crystal	case	theory	remark	transition-state energy relative to that on the clean surface, both referenced to the gas phase [eV]
reaction Ru(C6H6)(chd)* → Ru(C6H6)* + chd* on Ru(0001) precovered with 3.8 NH per nm²	1.59 nm² cell, chd: 1,3-cyclohexadiene	r2SCAN+rVV10//rev-vdW-DF2	the same calculation in rev-vdW-DF2 missed its lab check on clean surfaces' barriers; the clean surface's value is doubtful; only an estimate, as no saddle converged; it binds differently on the clean surface	3.26
the reaction Rh(acac)(cod)* + O* → Rh(cyclo[CH2CH2CHCHCH2CHCHCH])(acac)* + OH* on Rh(111) precovered with 5.1 O per nm²	1.57 nm² cell, acac: acetylacetonate, cod: 1,5-cyclooctadiene	optB88-vdW//rev-vdW-DF2	the same calculation in rev-vdW-DF2 missed its lab check on clean surfaces' barriers; the clean surface's cell may differ in width; it binds differently on the clean surface	0.69
reaction HCOOH* → HCO* + OH* on Ir(111) precovered with 1.9 (MeCp) per nm²	supercell area of 1.61 nm²	optB88-vdW//rev-vdW-DF2	the same calculation in rev-vdW-DF2 missed its lab check on clean surfaces' barriers; the clean surface's cell may differ in width	0.00
the reaction Mo(C6H6)(CO)3* → Mo(C6H6)(CO)2* + CO* on Mo(110) precovered with 1.7 C6H6 per nm²	1.75 nm² cell	RPBE//rev-vdW-DF2	the barrier may be too high, as the path starts above the reactants' lowest state; the clean surface's value is doubtful	0.56